Computed values

We ran GLLB-SC on As4GeHg2Si in I-4, No. 82 and found that its calculated bandgap E_g from the GLLB-SC potential is 0.00 eV.